When the reaction [C4H7O2]* + HfCp(NMe2)3 → NMe2* + [C4H7O2]Hf(C5H5)(NMe2)2* (HfCp(NMe2)3 = (cyclopentadienyl)tris(dimethylamido)hafnium) at a full inhibitor layer of butanoic acid (bound by nPrCOOH → C4H7O2* + ½ H2; 6.3 per nm²) on bare Ru(0001) (1.57 nm² cell) is calculated with rev-vdW-DF2//r²SCAN+rVV10 (remark: not checked against measurements; a surface atom is drawn up, over an unknown barrier; from a constrained structure, not a true saddle; its electronic state is in doubt), the TS energy relative to separated reactants is 11.90 eV and the barrier height measured from the adsorbed state is 12.44 eV.
When the reaction MoOF4 → MoOF3* + F* at a full inhibitor layer of acetic acid (bound by AcOH + NH2* → C2H3O2* + NH3; 4.3 per nm²) on a-Si3N4 with 4.3 NH2/nm² and 4.3 NH/nm² (slab cell with a surface area of 1.16 nm²) is calculated with rev-vdW-DF2//r²SCAN+rVV10 (remark: not checked against measurements; from a constrained structure, not a true saddle; its edge-sharing tetrahedra may be unusually reactive; one patch of a glass that a learned potential made; the slab has a lower form; the true top may be higher), the TS energy relative to separated reactants is 0.12 eV, the barrier height measured from the adsorbed state is 1.19 eV and the ΔE_TS, inhibited minus uninhibited surface, each at its best site is 0.39 eV.
We ran optB88-vdW//r²SCAN+rVV10 on the reaction MoF6 → MoF6* (between the inhibitors) at a full inhibitor layer of acetylacetone (enol) (bound by Hacac → C5H7O2* + ½ H2; 2.7 per nm²) on W (110), bare (slab cell with a surface area of 1.48 nm²) (remark: not checked against measurements; the inhibitors move aside, over an unknown barrier; the top may be a constrained point on the way into the layer) and found that its TS energy relative to separated reactants is -0.62 eV.
We ran rev-vdW-DF2//r²SCAN+rVV10 on the reaction [C2H5O]* + Ru(tmm)(CO)3 → [C2H5O]Ru(tmm)(CO)2* + CO (Ru(tmm)(CO)3 = tricarbonyl(trimethylenemethane)ruthenium) at a full inhibitor layer of ethanol (bound by EtOH + OH* → C2H5O* + H2O; 5.4 per nm²), less one molecule per cell, on amorphous Al2O3 with 7.2 OH per 100 Å² of surface (slab cell with a surface area of 1.11 nm²) (remark: not checked against measurements; a spectator ligand has slipped on or left its metal; from a constrained structure, not a true saddle; one patch of a glass that a learned potential made; the slab has a lower form; the true top may be higher) and found that its TS energy relative to separated reactants is 1.71 eV and its barrier height measured from the adsorbed state is 2.37 eV.
We ran optB88-vdW//r²SCAN+rVV10 on the reaction HfCl4 → HfCl4* (between the inhibitors) at a full inhibitor layer of (dimethylamino)trimethylsilane (bound by SiMe3(NMe2) → SiC3H9* + C2H6N*; 1.3 per nm²) on bare C54-TiSi2(001) slab (slab cell with a surface area of 1.57 nm²) (remark: not checked against measurements; the inhibitors move aside, over an unknown barrier; the slab has a lower form; the top may be a constrained point on the way into the layer) and found that its TS energy relative to separated reactants is -0.66 eV and its barrier height measured from the adsorbed state is 0.02 eV.
When the reaction ZrCl4 → ZrCl3* + Cl* at a full inhibitor layer of butanethiol (bound by BuSH → C4H9S* + ½ H2; 5.6 per nm²), less one molecule per cell, on bare TiN(100) slab (slab cell with a surface area of 1.78 nm²) is calculated with rev-vdW-DF2//r²SCAN+rVV10 (remark: not checked against measurements; an unconfirmed saddle; the inhibitors move aside, over an unknown barrier; the reference layer relaxed to a lower form), the TS energy relative to separated reactants is 1.02 eV and the ΔE_TS, inhibited minus uninhibited surface, each at its best site is 2.99 eV.
When the reaction [C2H3O2]* + MoF6 → F* + [C2H3O2]MoF5 at a full inhibitor layer of acetic acid (bound by AcOH + OH* → C2H3O2* + H2O; 3.4 per nm²), less one molecule per cell, on amorphous SiO2 with 4.1 OH per nm² (1.45 nm² cell) is calculated with HSE06-D3(BJ)//r²SCAN+rVV10 (remark: not checked against measurements; from a constrained structure, not a true saddle; one patch of a glass that a learned potential made; the slab has a lower form), the TS energy relative to separated reactants is 0.69 eV and the barrier height measured from the adsorbed state is 0.94 eV.
We ran rev-vdW-DF2 on r²SCAN+rVV10 geometries on the reaction Sc-O + H2O → Sc-OH + H-O of one molecule with one Sc-O bond in amorphous phase of Sc2O3 (averaged over 2 representative bonds) (remark: barely checked against measurements; a learned potential made the glass; probably about 0.2 eV too low, to judge by coupled cluster on molecules; the search is unsure in glasses with a metal; many such bonds gave no path; the molecule may have easier ways to react; at some sites the attacked bond doesn't fully break; at some sites a higher saddle may lie on the way) and found that its reaction barrier measured from the free molecule and the empty glass is 1.79 eV.
We ran ωB97M-V//r²SCAN+rVV10 on the reaction [C2H5S]* + HfCl4 → Cl* + [C2H5S]HfCl3 at a full inhibitor layer of ethanethiol (bound by EtSH + OH* → C2H5S* + H2O; 3.3 per nm²), less one molecule per cell, on amorphous HfO2 with 6.7 OH per 100 Å² of surface (slab cell with a surface area of 1.19 nm²) (remark: not checked against measurements; from a constrained structure, not a true saddle; one patch of a glass that a learned potential made; the true top may be higher) and found that its TS energy relative to separated reactants is -1.13 eV and its barrier height measured from the adsorbed state is 1.21 eV.
We ran optB88-vdW//r²SCAN+rVV10 on the reaction Mo-[C3H7Si]* + MoCl5 → Mo-MoCl4* + [C3H7Si]Cl at a full inhibitor layer of trichloro(propyl)silane (bound by Si(nPr)Cl3 → SiC3H7* + 3 Cl*; 2.0 per nm²) on bare Mo(110) (1.54 nm² cell) (remark: not checked against measurements; a higher saddle may lie on the way; from a constrained structure, not a true saddle) and found that its TS energy relative to separated reactants is -0.45 eV and its barrier height measured from the adsorbed state is 1.40 eV.
We ran r²SCAN+rVV10 on the reaction B-N + HF → B-F + H-N of one molecule with one B-N bond in H-containing amorphous SiBCN (8 at.% H, simulated as Si28B24N54C8H10) (averaged over 3 representative bonds) (remark: barely checked against measurements; the glass is a bond-switching model; this glass's gap and easiest reactions may be those of defects; probably about 0.2 eV too low, to judge by coupled cluster on molecules; many such bonds gave no path; at some sites the attacked bond doesn't fully break; at some sites a higher saddle may lie on the way) and found that its reaction barrier measured from the free molecule and the empty glass is 0.69 eV and its reaction barrier measured from the molecule's most stable state beside the bond is 0.66 eV.
We ran rev-vdW-DF2//r²SCAN+rVV10 on the reaction HfCl4 → HfCl3* + Cl* at a full inhibitor layer of benzotriazole (bound by benzotriazole → C6H4N3* + ½ H2; 4.7 per nm²), less one molecule per cell, on Cu (111), bare (slab cell with a surface area of 1.48 nm²) (remark: not checked against measurements; the inhibitors move aside, over an unknown barrier) and found that its TS energy relative to separated reactants is 0.15 eV, its barrier height measured from the adsorbed state is 1.23 eV, its ΔE_TS, inhibited minus uninhibited surface, each at its best site is 0.79 eV and its energy change of reaction from isolated reactants to adsorbed products is -0.01 eV.